DFT results

[MACE-MPA-0 (machine-learned potential)] Bi2FeAlO6 (space group R3), +2.4% biaxial strain in the (11-20) plane: average volume per atom = 12.8 A^3/atom